DFT results

[r2SCAN+rVV10] Ta(110) on top of LiTaO3(11−20): spacing = 1.30 Å
[r²SCAN] TiAl/Ge(100) Schottky contact: interface energy = 0.42 J/m²
[HSE06 with spin–orbit coupling] Hg0.3125Zn0.6875S/Ge on Ge(110): hole barrier from the first layer into the second = -1.616 eV, calculated first layer's gap = 1.912 eV, calculated second layer's gap = 0.716 eV
[r²SCAN] MgIr2/GaN(000-1) Schottky contact: interface energy = 1.29 J/m²
[dielectric-dependent PBE0] HfTiO4 on top of Si (remark: a learned potential made the glass; this method failed its lab check): calculated insulator gap = 5.130 eV
[r2SCAN+rVV10] P-3m1 BaMg2P2(10-11) on Fm-3m GeTe(100): work of separation = 0.74 J/m², shortest distance across = 2.55 Å, interface dipole = -1.51 eV
[r2SCAN+rVV10] single-layer GaSe on a NbSe2 electrode: unrelaxed work of separation = 0.254 J/m², spacing = 3.44 Å, work function of the contact = 5.792 eV, change of vacuum level on adding the sheet = -0.344 eV
[r2SCAN+rVV10 with HSE06 band edges] ZnPtF6(01-12)/CdP2(010) junction: valence offset (film less substrate) = -3.07 eV, conduction offset (film less substrate) = -0.92 eV
[r2SCAN+rVV10] Cu2GeTe3(010) grown on CuCl(110): shortest distance across = 2.33 Å, interface dipole = -0.23 eV
[r2SCAN with hybrid band edges] amorphous P0.8La0.2O2.3 on GaN (remark: a learned potential made the glass; this method failed a lab check: barrier for electrons): electron barrier = 4.563 eV
[r²SCAN] largely disordered Re3Y on amorphous HfO2 with 2 O/nm² between them (remark: a learned potential made the glass; this method failed its lab check): effective work function = 3.723 eV
[r2SCAN with HSE06 band edges] CuZr on amorphous SiO2 (remark: a learned potential made the glass; doubtful): hole barrier = 5.463 eV